SiO2 on 4H-SiC(1-100), Si dangling bond (backed by three C) (charge -1; at the interface; nearest its centre are Si at 0.0 Å, C at 2.0 Å and C at 2.0 Å) in a stack by PBEsol on HSE06 geometries (remark: atoms' shifts narrowly missed their lab check; one small model of the interface) → initial-state Si 2p binding-energy shift caused by the defect (one atom 0.0 Å from the defect's centre) -1.52 eV, initial-state C 1s binding-energy shift caused by the defect (mean over 3 atoms 2.0 Å from the defect's centre) -0.77 eV, initial-state Si 2p binding-energy shift caused by the defect (mean over 2 atoms 3.0 Å from the defect's centre, the lower in value of 2 sorts there) -0.60 eV, initial-state Si 2p binding-energy shift caused by the defect (one atom 3.0 Å from the defect's centre, the higher in value of 2 sorts there) -0.53 eV, initial-state Si 2p binding-energy shift caused by the defect (mean over 3 atoms 3.1 Å from the defect's centre) -0.57 eV, initial-state Si 2p binding-energy shift caused by the defect (one atom 3.2 Å from the defect's centre) -0.61 eV
SiO2-covered Si(110), interstitial O (charge 0; 7.9 Å into the Si from the interface; nearest its centre are O at 0.0 Å, Si at 1.6 Å and Si at 1.6 Å) in a stack by PBEsol on HSE06 geometries (remark: atoms' shifts narrowly missed their lab check; one small model of the interface) → initial-state Si 2p binding-energy shift caused by the defect (mean over 4 atoms 4.0 Å from the defect's centre) 0.05 eV